Simulation summary

Compound & Functional & Remark & Vacuum work function of the electrode cleaved from the insulator [eV] & Work of separation W$_{sep}$ without relaxation [J/m^2] \\
\hline
film of Sc$_{3}$Au on amorphous HfO$_{2}$ & r²SCAN & a learned potential made the glass & 3.11 & 4.03 \\